Simulation summary

## orthorhombic Bi₄O₄Se₃ (space group Amm2)
HSE06 with spin-orbit coupling results
share of Rashba's pattern in the valence edge's spins in HSE06: 43 %